Computed values

[DFT-PBEsol] HfTiN2Se (C2/m): ΔH_f = -1.5 eV per atom
[DFT (LDA)] Au3Cu2 (I4/mmm), Pt substituting for Cu, 1 in 10: average DOS within approximately ±0.4 eV of the Fermi level = 0.280 states/eV per atom
[PBEsol+DMFT] NiAuIn2 (P-3m1), (11-20) surface, 4.2 Å film: largest persistent d-electron local moment in the paramagnet = 0.086 Bohr magnetons, max. instantaneous d moment = 0.952 Bohr magnetons, m*/m_band = 1.212
[PBEsol+DMFT] W2MnB2 (tungsten manganese boride) (P4/mbm), neutral hydrogen in an interstitial position, supercell of 30 atoms (remark: not the ground state): largest persistent d-electron local moment in the paramagnet = 1.831 Bohr magnetons, max. instantaneous d moment = 2.476 Bohr magnetons